Computed values

compound & system & functional & remark & result \\
\hline
fluorinated ($\bar{1}$11) facet of m-ZrO$_{2}$ carrying 18.0 F per square nanometre & reaction Zr* + 4 F* + PMe3(g) → Zr vacancy + ZrF4(PMe3)(g) at a top Zr atom (originally bonded to 6 F; already out on the surface, 6.4 Å from its lattice site), on a reconstructed surface, cell area 1.33 nm² & rev-vdW-DF2//r2SCAN+rVV10 & not checked against measurements; the surface has many rebuilt forms, and lower ones may exist; the surface is metastable, as it has a lower form & energy change of the overall reaction per etched atom 1.22 eV \\
4-formula-unit SrTiO$_{3}$ perovskite supercell with 1 Zr substituted for Ti & (001) layer biaxially strained by +2%, P1 space group, pseudocubic a axis no longer than b & r2SCAN+rVV10 & this method missed its lab check; for one orientation of the dopants; the cell is polar, so this may be a frozen ferroelectric's response; r2SCAN+rVV10 missed a lab check of how strain shifts anatase's soft mode; omits the quantum motion that keeps real SrTiO3 non-polar & Δε$_{soft}$/ε$_{ion}$ along a 0.13 \\
amorphous SiO2 with 1.4 free OH per nm² & etch step (*O)2SiF2 + HF(g) + HF(g) → (*O)SiF3 + *OH + HF(g) (HF breaking the Si-O back bond, with a second HF as the proton's relay; once the site has reacted with 1 HF), at the Si that starts bonded to F at 1.58, F at 1.58, O at 1.59 and O at 1.61 Å, whose 1.59 Å bond breaks, 1.45 nm² cell & RPBE//r2SCAN+rVV10 & r2SCAN+rVV10 missed its lab check on barriers; one patch of a glass that a learned potential made; one site of one small amorphous model; other bonds change too; the surface is metastable, as it has a lower form & E(TS) − E(adsorbed reactants) 1.45 eV; saddle-point energy relative to the separated-reactant asymptote 1.12 eV \\
an extra H atom in amorphous Ti42C17N41 & in one cell, at the highest saddle of the easiest endless path, with nearby atoms C 1.43, C 1.52, Ti 1.87, Ti 1.95 Å away, without zero-point energy & PBEsol on rescaled r2SCAN geometries & not checked against measurements; for H in metallic glasses such barriers are mostly above the measured ones; a learned potential made the glass & E$_{a}$,perm (per atom, vs. H$_{2}$ gas) 0.89 eV; E$_{a}$,diff 1.46 eV \\
4H-carborundum & complex formed by Cl incorporated on the C sublattice and vanadium incorporated on the Si sublattice, 4H polytype, charge -1, spin 3/2, on the hexagonal site of C and the hexagonal site of Si, about Cs symmetry, nucleus: Cl with 2 Si at 2.19 to 2.20 Å and 1 V at 2.34 Å, part of the defect, 2.34 Å from the atom with the most spin & HSE06 hybrid DFT & the isotropic part lacks core polarization; in a test radical the isotropic part was over 25% off the all-electron value & isotropic hyperfine parameter A$_{iso}$ of chlorine-35 6.57 MHz; A$_{aniso}$(³⁵Cl) (A∥ = A$_{iso}$ + 2A_aniso) 0.55 MHz \\
oxidation of the SiGe model compound SiH(GeH$_{3}$)(OH)–H at the Si–H bond with HO$_{2}$⁻ in aqueous solution & 3 additional explicit water molecules, 1 M etchant, stepwise oxidation & DLPNO-CCSD(T)/CBS//B3LYP-D4 plus ωB97M-V/SMD solvation & this method missed its lab check; the change with temperature is unreliable & log10 of the per-bond transition state theory rate in s⁻¹ at 80 °C in 1 M etchant 5.2 \\
surface reaction NH$_{3}$(ads) + O(ads) → NH$_{2}$(ads) + OH(ads) on Pt(111) & - & rev-vdW-DF2 & the saddle is mainly another motion than the bond's breaking & N–H distance in the transition state, breaking bond 2.71 Å; H-O separation at the saddle point for the nascent bond 0.98 Å; imaginary frequency of the transition state (magnitude, rigid slab) 340 1/cm; net adsorbate charge at the transition state from Bader analysis -0.54 e; ΔE$_{ZPE}$‡ for the forward reaction -0.12 eV \\
hexagonal lanthanum sesquioxide & (Y$_{La}$ + V$_{O}$) complex, charge -1, spin 1/2, on the O site with 6 La at a mean 2.73 Å, about C1 symmetry, nucleus: La with 7 O at 2.35 to 2.83 Å, 3.84 Å from the atom with the most spin & HSE06 hybrid DFT & this charge is never the stable one; the defect's images may have set the spin's place; the isotropic part lacks core polarization & ¹³⁹La isotropic hyperfine coupling constant -10.5 MHz; anisotropic ¹³⁹La hyperfine coupling constant b (A∥ = a + 2b) 3.76 MHz \\